Calculated properties

Compound  Space group  Case  Functional  Remark  Result
Ge  Fd-3m  Frank partial at the edge of an interstitial-type faulted loop, Burgers vector 1/3⟨111⟩, line along ⟨110⟩, fault plane (111), core structure: 5/7 ring, with every atom fourfold, dipole array with cores 20 Å apart  DFT (r2SCAN)  not checked against measurements  coefficient of ln(R/rc) in the elastic energy per unit length 0.376 eV/Å; excess volume per unit length, ΔV/L 1.8 Å³/Å
Mo in place of one W atom 3.1 Å below the Si-terminated tetragonal WSi2(112) surface  -  -  r2SCAN+rVV10 on rescaled rev-vdW-DF2 geometries  the same calculation in rev-vdW-DF2 missed its lab check on pure metals  substitution energy of Mo for W relative to bulk Mo and bulk W -0.54 eV; segregation energy relative to the equivalent site 5.1 Å below the surface (negative if this site is favored) -0.01 eV
dissociation of adsorbed SiF3I into adsorbed SiF2I and adsorbed F on the Ru/Si-terminated (110) surface of CsCl-type RuSi  -  -  RPBE//rev-vdW-DF2  only an estimate, as no saddle converged  apparent activation barrier, referenced to the gas-phase reactant 1.74 eV
amorphous In-Zn oxide (In:Zn = 1:3)  -  Zn atom (bonded to 5 O at 2.01 to 2.20 Å), defect-free, quenched sample 3  LAK on r2SCAN geometries  such values missed their lab check; a learned potential made the glass  ⁶⁷Zn NQCC (C_Q) 12.7 MHz
CH3C(CH2)NC(a) → CH3C(CH2)N(a) + C(a), NiSi(111), Ni/Si termination  -  -  optB88-vdW//rev-vdW-DF2  the same calculation in rev-vdW-DF2 missed its lab check; the surface itself rearranges; the barrier may be far too high, as the path may not begin at the reactant's lowest pose  transition-state energy relative to the adsorbed reactant 1.31 eV
gas-phase reaction MoHBr5 → MoBr4 + HBr  -  -  r2SCAN-D4//PBE0-D3(BJ)  not checked against measurements  reaction enthalpy at 298 K -83.6 kJ mol⁻¹
amorphous In-Ga-Zn-O (In:Ga:Zn = 1:1:4)  -  Zn atom (bonded to 3 O; to 4 O without the defect; 2.28 Å from the defect) at an O vacancy holding one H (charge +1; as H on metal; the missing O was bonded to 1 Ga and 2 Zn; nearest metals Zn at 1.9 Å, Ga at 1.9 Å, Zn at 2.3 Å, Zn at 3.5 Å and In at 3.6 Å)  DFT (r2SCAN)  not checked against measurements; a learned potential made the glass; without the cell's charged background, about 0.2 eV higher per unit of positive charge; with the core hole its sign may differ  initial-state contribution to the Zn 1s binding energy shift from the average over Zn atoms in the defect-free film 0.59 eV; initial-state contribution to the Zn 1s binding energy shift, referenced to the same atom with no defect present 1.02 eV
Ru  P6_3/mmc  kink site along the close-packed step edges (alternately A and B) on the (0001) face, A/B step average, obtained from the unreconstructed kinked (-1 3 -2 18) surface with 8.4 Å terraces and a kink every 6.7 Å  r2SCAN+rVV10 on rescaled PBEsol geometries  this method missed its lab check  kink energy 309 meV; mean thermal kink spacing x0 (independent-kink estimate, 25 °C) 23000 nm; mean thermal kink spacing x0 (independent-kink estimate, 200 °C) 270 nm; mean thermal kink spacing x0 (independent-kink estimate, 400 °C) 28 nm
amorphous InGaZnO4  -  O atom (bonded to 1 In, 1 Ga and 2 Zn; 3.46 Å from the defect) at an O vacancy (charge 0; the missing O was bonded to 1 In, 1 Ga and 1 Zn; nearest metals In at 1.4 Å, Ga at 1.6 Å, Zn at 2.3 Å, Zn at 2.8 Å and Zn at 3.0 Å)  HSE06 on r2SCAN geometries  such values missed their lab check; a learned potential made the glass  ¹⁷O quadrupolar coupling constant C_Q 2.18 MHz
gaseous MoOClBr⁺  -  doublet, cation of: bromochlorooxomolybdenum  ωB97X-D3(BJ)  -  distance between Mo and O 1.617 Å; distance between Mo and Cl 2.169 Å; distance between Mo and Br 2.303 Å; θ(Br–Mo–Cl) 114 degrees; θ(Br–Mo–O) 111 degrees; θ(Cl–Mo–O) 111 degrees
rock salt GaN with Y on 4.17% of the cation sites  -  stress-free, one quasi-random Ga46Y2N48 cell  r2SCAN+rVV10  not checked against measurements  a-axis length 4.246 Å
the gas-phase dissociative ionization e⁻ + HfCl3Br → HfCl2Br + Cl⁺ + 2 e⁻  -  -  B2GP-PLYP-D3(BJ)//ωB97X-D3(BJ)  not checked against measurements  thermochemical onset at 0 K 18.14 eV